When the etch step (*N)(*O)2Si(NH2) + HF(g) + H2O(g) → (*N)(*O)2SiF + H2O(g) + NH3(g) (HF replacing NH2, with H2O as the proton's relay) on amorphous Si₂N₂O terminated with 1.7 NH₂, 3.4 OH and 3.4 NH groups per nm² (Si site, starting coordination 2 O (1.63, 1.64 Å) + 2 N (1.71, 1.72 Å), rupture of the 1.71 Å bond, lateral cell area 1.18 nm²) is calculated with HSE06-D3(BJ)//r2SCAN+rVV10 (remark: its edge-sharing tetrahedra may be unusually reactive; one patch of a glass that a learned potential made; one site of one small amorphous model; the surface is metastable, as it has a lower form), the calculated electronic band gap of the thin slab model at the end of the step, including surface states, with any evolved gas removed is 5.27 eV, the vacuum-referenced energy of the slab's highest occupied state after reaction and desorption of any volatile product is -6.69 eV and the slab LUMO energy vs. vacuum after reaction, with any gas-phase product removed is -1.43 eV.
When B2 RuGa (Pm-3m) (r2SCAN-optimized geometry) is calculated with HSE06, the G/A (ballistic) across (001) is 1.15 ×10¹⁵ S/m², the G/A (ballistic) across (110) is 1.22 ×10¹⁵ S/m² and the G/A (ballistic) across (111) is 1.25 ×10¹⁵ S/m².